compound; space group; case; theory; remark; result
GaN; P63mc; cleavage through a sheet of interstitial Cu in the (10-10) plane, wurtzite structure, 1.51 Cu per nm² or 1 per 4 primitive cells of the plane, neutral cell, cut between atomic planes 1.84 Å apart, with Ga and N outermost on both sides; r²SCAN; -; rigid separation energy in the large-separation limit 3.901 J/m^2
HfS2; P-3m1; cleavage on the (0001) plane, 1T polytype, cut between atomic planes 3.00 Å apart, with S outermost on both sides; r2SCAN+rVV10; -; "decohesion energy without relaxation at a separation of 1.05 Å beyond the equilibrium interplanar spacing 0.129 J/m^2; decohesion energy without relaxation at a separation of 1.4 Å beyond the equilibrium interplanar spacing 0.169 J/m^2; decohesion energy without relaxation at a separation of 1.9 Å beyond the equilibrium interplanar spacing 0.211 J/m^2; decohesion energy without relaxation at a separation of 2.6 Å beyond the equilibrium interplanar spacing 0.247 J/m^2; decohesion energy without relaxation at a separation of 3.6 Å beyond the equilibrium interplanar spacing 0.274 J/m^2; rigid separation energy in the large-separation limit 0.314 J/m^2"
tantalum nitride; P-6m2, #187; (10-10) cleavage through a layer of interstitial O, WC prototype, O coverage 2.95 nm⁻², i.e. 1 O per 4 primitive in-plane cells, charge-neutral supercell, cut through an interplanar gap of 1.70 Å, one face N-terminated and the other Ta-terminated; r²SCAN; r2SCAN probably overstates the clean faces' magnetism; "decohesion energy without relaxation at a separation of 0.25 Å beyond the equilibrium interplanar spacing 0.669 J/m^2; decohesion energy without relaxation at a separation of 0.45 Å beyond the equilibrium interplanar spacing 1.658 J/m^2; decohesion energy without relaxation at a separation of 0.65 Å beyond the equilibrium interplanar spacing 2.670 J/m^2; decohesion energy without relaxation at a separation of 0.9 Å beyond the equilibrium interplanar spacing 3.742 J/m^2; decohesion energy without relaxation at a separation of 1.4 Å beyond the equilibrium interplanar spacing 4.869 J/m^2; decohesion energy without relaxation at a separation of 2.2 Å beyond the equilibrium interplanar spacing 5.335 J/m^2"
PtSe2; P-3m1; cleavage on the (0001) plane, 1T polytype, cut between atomic planes 2.70 Å apart, with Se outermost on both sides; r2SCAN+rVV10; -; "decohesion energy without relaxation at a separation of 1.05 Å beyond the equilibrium interplanar spacing 0.120 J/m^2; decohesion energy without relaxation at a separation of 1.4 Å beyond the equilibrium interplanar spacing 0.171 J/m^2; decohesion energy without relaxation at a separation of 1.9 Å beyond the equilibrium interplanar spacing 0.230 J/m^2; decohesion energy without relaxation at a separation of 2.6 Å beyond the equilibrium interplanar spacing 0.287 J/m^2; decohesion energy without relaxation at a separation of 3.6 Å beyond the equilibrium interplanar spacing 0.332 J/m^2; rigid separation energy in the large-separation limit 0.385 J/m^2"
copper; Fm-3m, #225; (100) cleavage through a layer of substitutional Sc on Cu sites, Sc areal density 3.92 nm⁻², i.e. 1 per 4 in-plane primitive cells, uncharged cell, interlayer spacing 1.79 Å at the cut; r²SCAN; -; "decohesion energy without relaxation at a separation of 0.25 Å beyond the equilibrium interplanar spacing 0.222 J/m^2; decohesion energy without relaxation at a separation of 0.45 Å beyond the equilibrium interplanar spacing 0.599 J/m^2; decohesion energy without relaxation at a separation of 0.65 Å beyond the equilibrium interplanar spacing 1.032 J/m^2; decohesion energy without relaxation at a separation of 0.9 Å beyond the equilibrium interplanar spacing 1.561 J/m^2; decohesion energy without relaxation at a separation of 1.4 Å beyond the equilibrium interplanar spacing 2.389 J/m^2; decohesion energy without relaxation at a separation of 2.2 Å beyond the equilibrium interplanar spacing 3.065 J/m^2"
MoSi2; I4/mmm; cleavage through a sheet of Se on Si sites in the (001) plane, C11b structure, 2.44 Se per nm² or 1 per 4 primitive cells of the plane, neutral cell, cut between atomic planes 1.33 Å apart, with Si outermost on both sides; r²SCAN; -; "decohesion energy without relaxation at a separation of 0.25 Å beyond the equilibrium interplanar spacing 0.345 J/m^2; decohesion energy without relaxation at a separation of 0.45 Å beyond the equilibrium interplanar spacing 0.884 J/m^2; decohesion energy without relaxation at a separation of 0.54 Å beyond the equilibrium interplanar spacing 1.150 J/m^2; decohesion energy without relaxation at a separation of 0.65 Å beyond the equilibrium interplanar spacing 1.474 J/m^2; decohesion energy without relaxation at a separation of 0.9 Å beyond the equilibrium interplanar spacing 2.140 J/m^2; decohesion energy without relaxation at a separation of 1.4 Å beyond the equilibrium interplanar spacing 3.066 J/m^2"
molybdenum; Im-3m, #229; cleavage along the (210) plane, interlayer spacing 0.70 Å at the cleavage plane; r²SCAN; r2SCAN probably overstates the clean faces' magnetism; "decohesion energy without relaxation at a separation of 0.15 Å beyond the equilibrium interplanar spacing 0.168 J/m^2; decohesion energy without relaxation at a separation of 0.3 Å beyond the equilibrium interplanar spacing 0.575 J/m^2; decohesion energy without relaxation at a separation of 0.45 Å beyond the equilibrium interplanar spacing 1.121 J/m^2; decohesion energy without relaxation at a separation of 0.6 Å beyond the equilibrium interplanar spacing 1.728 J/m^2; decohesion energy without relaxation at a separation of 0.8 Å beyond the equilibrium interplanar spacing 2.545 J/m^2; decohesion energy without relaxation at a separation of 1.05 Å beyond the equilibrium interplanar spacing 3.483 J/m^2"
CoSi2; Fm-3m; cleavage through a sheet of W on Co sites in the (111) plane, fluorite-type structure, 2.05 W per nm² or 1 per 4 primitive cells of the plane, neutral cell, cut between atomic planes 1.53 Å apart, with Si outermost on both sides; r²SCAN; -; rigid separation energy in the large-separation limit 3.369 J/m^2
cadmium selenide; F-43m, #216; cleavage along the (111) plane, fracture surfaces ending in Cd and Se layers respectively, originally 2.65 Å apart; r²SCAN; may depend on the slab's thickness; rigid separation energy in the large-separation limit 2.031 J/m^2
strontium fluoride; Fm-3m, #225; cleavage along the (110) plane, fluorite structure, cleaved between atomic layers 2.05 Å apart, both surfaces terminated by Sr and F; r²SCAN; -; "decohesion energy without relaxation at a separation of 1.05 Å beyond the equilibrium interplanar spacing 0.848 J/m^2; decohesion energy without relaxation at a separation of 1.4 Å beyond the equilibrium interplanar spacing 1.065 J/m^2; decohesion energy without relaxation at a separation of 1.9 Å beyond the equilibrium interplanar spacing 1.255 J/m^2; decohesion energy without relaxation at a separation of 2.6 Å beyond the equilibrium interplanar spacing 1.384 J/m^2; decohesion energy without relaxation at a separation of 3.6 Å beyond the equilibrium interplanar spacing 1.448 J/m^2; rigid separation energy in the large-separation limit 1.473 J/m^2"
hafnium oxide; P2_1/c, #14; cleavage along the (101) plane, baddeleyite polymorph, lattice parameters a < b < c, monoclinic angle 100°, split between atomic planes spaced by 1.10 Å to give two oxygen-terminated surfaces; r²SCAN; -; "decohesion energy without relaxation at a separation of 0.15 Å beyond the equilibrium interplanar spacing 0.189 J/m^2; decohesion energy without relaxation at a separation of 0.3 Å beyond the equilibrium interplanar spacing 0.628 J/m^2; decohesion energy without relaxation at a separation of 0.45 Å beyond the equilibrium interplanar spacing 1.176 J/m^2; decohesion energy without relaxation at a separation of 0.51 Å beyond the equilibrium interplanar spacing 1.406 J/m^2; decohesion energy without relaxation at a separation of 0.6 Å beyond the equilibrium interplanar spacing 1.749 J/m^2; decohesion energy without relaxation at a separation of 0.8 Å beyond the equilibrium interplanar spacing 2.473 J/m^2"
aluminum nitride; P6_3mc, #186; (10-10) cleavage through a layer of substitutional Mn on Al sites, B4 structure, planar density of manganese atoms 1.62/nm², equivalent to 1 in 4 primitive cells of the plane, zero net cell charge, atomic layers 1.79 Å apart at the cleavage plane, each half ending in Al and N; r²SCAN; -; "decohesion energy without relaxation at a separation of 0.25 Å beyond the equilibrium interplanar spacing 0.542 J/m^2; decohesion energy without relaxation at a separation of 0.45 Å beyond the equilibrium interplanar spacing 1.335 J/m^2; decohesion energy without relaxation at a separation of 0.65 Å beyond the equilibrium interplanar spacing 2.155 J/m^2; decohesion energy without relaxation at a separation of 0.9 Å beyond the equilibrium interplanar spacing 3.060 J/m^2; decohesion energy without relaxation at a separation of 1.4 Å beyond the equilibrium interplanar spacing 4.315 J/m^2; decohesion energy without relaxation at a separation of 2.2 Å beyond the equilibrium interplanar spacing 5.189 J/m^2"
Mo2C; Pbcn; cleavage on the (100) plane, ζ-Fe2N-type structure, axes a < c < b, a cut that shares one atomic plane's atoms between the two sides, with C outermost on both sides; r²SCAN; this cut was chosen for its relaxed work, and a flat one may break fewer bonds; "decohesion energy without relaxation at a separation of 1.4 Å beyond the equilibrium interplanar spacing 5.338 J/m^2; decohesion energy without relaxation at a separation of 1.9 Å beyond the equilibrium interplanar spacing 6.345 J/m^2; decohesion energy without relaxation at a separation of 2.6 Å beyond the equilibrium interplanar spacing 6.872 J/m^2; decohesion energy without relaxation at a separation of 3.6 Å beyond the equilibrium interplanar spacing 7.069 J/m^2; rigid separation energy in the large-separation limit 7.124 J/m^2"
titanium nitride; Fm-3m, #225; (100) cleavage through a layer of substitutional Si on Ti sites, 2.79 Si/nm² (1 per 4 in-plane primitive cells), charge-neutral cell, cleaved between planes 2.12 Å apart, Ti and N in the outermost layer of both faces; r²SCAN; -; "decohesion energy without relaxation at a separation of 2.2 Å beyond the equilibrium interplanar spacing 3.372 J/m^2; rigid separation energy in the large-separation limit 3.621 J/m^2"
Co; P63/mmc; cleavage through a sheet of Cr on Co sites in the (0001) plane, 4.78 Cr per nm² or 1 per 4 primitive cells of the plane, neutral cell, cut between atomic planes 1.98 Å apart; GGA-PBEsol; -; "decohesion energy without relaxation at a separation of 2.2 Å beyond the equilibrium interplanar spacing 4.923 J/m^2; rigid separation energy in the large-separation limit 5.318 J/m^2"
molybdenum phosphide; P-6m2, #187; cleavage along the (10-11) plane, WC prototype, cleavage through the 1.75 Å interlayer gap, complementary Mo and P terminations; r²SCAN; r2SCAN probably overstates the clean faces' magnetism; "decohesion energy without relaxation at a separation of 1.05 Å beyond the equilibrium interplanar spacing 3.060 J/m^2; decohesion energy without relaxation at a separation of 1.4 Å beyond the equilibrium interplanar spacing 3.712 J/m^2; decohesion energy without relaxation at a separation of 1.9 Å beyond the equilibrium interplanar spacing 4.205 J/m^2; decohesion energy without relaxation at a separation of 2.6 Å beyond the equilibrium interplanar spacing 4.491 J/m^2; decohesion energy without relaxation at a separation of 3.6 Å beyond the equilibrium interplanar spacing 4.629 J/m^2; rigid separation energy in the large-separation limit 4.685 J/m^2"
Ir; Fm-3m; cleavage through a sheet of Cd on Ir sites in the (111) plane, 3.91 Cd per nm² or 1 per 4 primitive cells of the plane, neutral cell, cut between atomic planes 2.22 Å apart; r²SCAN; -; rigid separation energy in the large-separation limit 4.635 J/m^2